Calculated properties

Task: estimate the RPBE//r²SCAN+rVV10 result for the ligand transfer F* + AlCl3 → Cl* + AlFCl2, which hands Cl to a top Al atom (originally bonded to 4 F and 2 O) on a-AlOF (in-plane supercell area: 1.39 nm2) (remark: not checked against measurements; one site of one small amorphous model; the starting site has a lower form).
Answer: adsorption energy before reaction (negative if bound) -0.49 eV, reaction energy (from the separated reactants to the separated products) 0.22 eV, reaction energy (from the separated reactants to the adsorbed products, before desorption) -0.70 eV and desorption energy of the gaseous product 0.92 eV

Q: What does RPBE//r²SCAN+rVV10 give for the reaction O-H* + AlMe3 → O-AlMe2* + CH4 (first ligand exchange) on hydroxylated wz-ZnO ((10-10)) with surface densities of 3.0 terminal OH, 3.0 bridging OH and 3.0 H2O per nm² (1.34 nm² simulation cell) (remark: not checked against measurements)?
A: The adsorption energy before reaction (negative if bound) is -0.34 eV, the reaction energy (from the separated reactants to the separated products) is -2.36 eV, the reaction energy (from the separated reactants to the adsorbed products, before desorption) is -2.17 eV and the desorption energy of the gaseous product is -0.19 eV.

Q: What does HSE06-D3(BJ)//r²SCAN+rVV10 give for the ligand transfer F* + SiHCl(CH3)2 → H* + SiFCl(CH3)2, which hands H to a top Si atom (originally bonded to 3 O and 1 F) on am-SiO2 with 4.1 F per nm² of surface (in-plane supercell area: 1.45 nm2) (remark: not checked against measurements; one patch of a glass that a learned potential made; the surface is metastable, as it has a lower form)?
A: The adsorption energy before reaction (negative if bound) is -0.55 eV, the reaction energy (from the separated reactants to the separated products) is -0.01 eV, the reaction energy (from the separated reactants to the adsorbed products, before desorption) is -0.45 eV and the desorption energy of the gaseous product is 0.44 eV.

Q: What does r²SCAN+rVV10 give for the reaction H2Se(g) → SeH* + H* (dissociative adsorption; SeH goes to the Ga atom and H to the P atom) at two bonded surface atoms (bare Ga and bare P) on pristine GaP(110) (computational cell spanning 1.25 nm^2) (remark: not checked against measurements)?
A: The adsorption energy before reaction (negative if bound) is -0.99 eV and the reaction energy (from the separated reactants to the product) is -1.41 eV.

Q: What does RPBE//r²SCAN+rVV10 give for the reaction P(SiH3)3(g) → P(SiH3)2* + SiH3* (dissociative adsorption; P(SiH3)2 goes to the Ge adatom and SiH3 to the Ge rest atom) at an adatom and the nearest rest atom (bare Ge and bare Ge) on clean Ge(111)-(2×2) with adatoms (1.66 nm² simulation cell) (remark: not checked against measurements)?
A: The adsorption energy before reaction (negative if bound) is 0.58 eV and the reaction energy (from the separated reactants to the product) is -0.45 eV.

Q: What does RPBE//r²SCAN+rVV10 give for the ligand transfer F* + AlCl(CH3)2 → CH3* + AlFCl(CH3), which hands CH3 to a top In atom (originally bonded to 6 F; already with 1 CH3 in place of as many F) on InF3 (01-12) (in-plane supercell area: 1.17 nm2) (remark: not checked against measurements)?
A: The adsorption energy before reaction (negative if bound) is -1.20 eV and the reaction energy (from the separated reactants to the separated products, in the surface's lowest form found) is 0.24 eV.

Task: estimate the HSE06-D3(BJ)//r²SCAN+rVV10 with a CCSD(T) cluster correction result for the reaction O-H* + AlMe3 → O-AlMe2* + CH4 (first ligand exchange) on Si(111), with one OH on each top Si atom (computational cell spanning 1.15 nm^2) (remark: not checked against measurements).
Answer: adsorption energy before reaction (negative if bound) -1.17 eV, reaction energy (from the separated reactants to the separated products) -2.48 eV and reaction energy (from the separated reactants to the adsorbed products, before desorption) -2.24 eV

Q: What does ωB97M-V//r²SCAN+rVV10 give for the ligand transfer Cl* + Sn(acac)2 → acac* + SnCl(acac), which hands acac to a top La atom (originally bonded to 8 Cl) on LaCl3(10-10) (1.96 nm² cell) (remark: not checked against measurements)?
A: The adsorption energy before reaction (negative if bound) is -1.39 eV, the reaction energy (from the separated reactants to the separated products) is -0.77 eV, the reaction energy (from the separated reactants to the adsorbed products, before desorption) is -1.64 eV and the desorption energy of the gaseous product is 0.87 eV.

Q: What does HSE06-D3(BJ)//r²SCAN+rVV10 give for the reaction O-H* + Cu(dmap)2 → O-Cu(dmap)* + Hdmap (first ligand exchange; dmap = 1-dimethylamino-2-propoxo) on OH-terminated α-Al2O3(0001) with a bridging-OH coverage of 15.3 per nm² (1.37 nm² simulation cell) (remark: not checked against measurements)?
A: The adsorption energy before reaction (negative if bound) is -1.87 eV, the reaction energy (from the separated reactants to the separated products) is -0.10 eV, the reaction energy (from the separated reactants to the separated products, at the best site found) is -0.50 eV, the reaction energy (from the separated reactants to the adsorbed products, before desorption) is -0.90 eV and the desorption energy of the gaseous product is 0.80 eV.

Q: What does rev-vdW-DF2//r²SCAN+rVV10 give for the reaction O-H* + ZrCp(NMe2)3 → O-Zr(C5H5)(NMe2)2* + HNMe2 (first ligand exchange) on bixbyite In2O3(111) with a bridging hydroxyl coverage of 3.4 OH/nm² (1.78 nm² simulation cell) (remark: not checked against measurements)?
A: The adsorption energy before reaction (negative if bound) is -1.21 eV, the reaction energy (from the separated reactants to the separated products) is -0.61 eV, the reaction energy (from the separated reactants to the separated products, at the best site found) is -1.48 eV, the reaction energy (from the separated reactants to the adsorbed products, before desorption) is -1.43 eV and the desorption energy of the gaseous product is 0.83 eV.

Task: estimate the RPBE//r²SCAN+rVV10 result for the ligand transfer F* + SiBr(CH3)3 → Br* + SiF(CH3)3, which hands Br to a top La atom (originally bonded to 9 F) on LaF3(0001) (1.33 nm² cell) (remark: not checked against measurements).
Answer: adsorption energy before reaction (negative if bound) 0.34 eV, reaction energy (from the separated reactants to the separated products) -0.32 eV and reaction energy (from the separated reactants to the adsorbed products, before desorption) 1.00 eV

Q: What does RPBE//r²SCAN+rVV10 give for the etch step HCl(g) → Cl (on 1 Zr) + H (on 1 O) (HCl splitting its H-Cl bond, starting over Zr and O) on hydroxylated monoclinic ZrO2(-111), with 2.3 terminal OH, 2.3 bridging OH and 2.3 H2O per nm² (1.33 nm² cell) (remark: not checked against measurements)?
A: The adsorption energy before reaction (negative if bound) is 0.14 eV, the reaction energy (from the separated reactants to the product) is -0.70 eV and the energy of the same dissociation (from the separated reactants to its lowest product found, which may be bonded otherwise than in the equation) is -0.77 eV.